Calculated properties

Formula & Space group & System & Method & Ionization potential (IP) [eV] \\
\hline
lithium orthoniobate & I4/mmm & (1 0 0) face, 6.1 Å film & optB88-vdW & 6.5 \\
RaAg2SnS4 & I222 & (010) surface, 3.6 Å film & HSE12s & 6.5 \\